RPBE gives Mn2FeN3(0001) surface (P63/mmc) a DFT-RPBE adsorption energy Ead of molecularly adsorbed H2O of -0.16 eV.
HSE predicts that palladium dioxide (PdO2) (P-3m1) has a calculated smallest direct gap of 2.83 eV and a calculated fundamental gap including spin–orbit effects of 2.44 eV.
r²SCAN gives vanadium pentoxide (V2O5) (P42/mbc) a net magnetic moment μ of 0.00 μB/atom.
r2SCAN+rVV10 gives Nd4Bi3Te (I4/mmm) a volume per atom of 33.3 Å³ per atom.
r2SCAN+rVV10 predicts that Rb3Ca2F7 (I4/mmm) has a net magnetic moment μ of 0.00 μB/atom.
r²SCAN predicts that Sc2BiSe (R-3m) has an E_f of -1.29 eV/atom.
r²SCAN predicts that Ti6Ru6OsAl (C2/m) has an E_f of -0.85 eV/atom.
r2SCAN+rVV10 gives Sc7IrBr12 (R-3) a net magnetic moment μ of 0.00 μB/atom.
r²SCAN predicts that TiSiSe(001) surface (P4/nmm) (remark: on (001), next to Se and Ti) has a r2SCAN activation energy for H2 dissociation from the gas phase of 1.92 eV, an energy of the H2 dissociation transition state with the r2SCAN functional of 1.92 eV and a r2SCAN dissociative adsorption energy of H2 (adjacent fragments) of 1.57 eV.
r²SCAN gives beta-osmium tetraphosphide an E_f of -0.47 eV/atom.
r²SCAN gives Tl2SiO5 (Pnnm) a calculated electronic band gap of 0.94 eV.
HSE predicts that HfZr2Al12C12 (P3m1) has a calculated electronic band gap of 0.00 eV.
r2SCAN+rVV10 gives ordered In0.5Al0.5Sb (P-4m2) a density of 5.04 g/cm3, an energy above the convex hull of competing phases of 8 meV atom⁻¹ and a cohesive energy of 3.21 eV/atom.
r²SCAN gives K3Hf6N8 (P-31m) a bulk modulus of 129 GPa.
r²SCAN predicts that the (11-20) face of calcium titanate (CaTiO3) (R-3) has an E_surf of 0.97 J/m2.
r²SCAN predicts that the (102) surface of Pd2AuAl (P4/mmm) has an E_surf of 1.38 J/m2.
r²SCAN gives Sr2HfO4(101) surface (Pbam) an E_surf of 0.90 J/m2.
HSE predicts that 3R-MoTe2 (R3m) has a calculated electronic band gap of 1.18 eV. In the lab, MoTe2 (2H) shows a band gap of 1.0 eV (approximate value).
r²SCAN predicts that CoFe3N4 (P-43m) has a maximum on-site magnetic moment of 2.99 Bohr magnetons, a magnetisation μ0M of 0.16 T and an unsigned degree of spin polarisation at EF of 35 %.
GGA-PBEsol gives ZnO2 (Pa-3) a modulus of rigidity (G) of 68 GPa and an elastic modulus of 179 GPa.
r²SCAN gives Mg24Cd6AuGaS32(110) surface (P-43m) an E_surf of 0.60 J/m2.
r²SCAN gives ordered ZrNbSi2SbSe0.5S0.5 (P4mm) a volume per atom of 18.1 Å³ per atom.
r2SCAN+U predicts that Ti2SnO6 (I41/amd) has a modulus of rigidity (G) of 56 GPa and an elastic modulus of 153 GPa.
r2SCAN+rVV10 predicts that ordered LiSrSb0.75As0.25(001) surface (Pm) has an E_surf of 0.80 J/m2.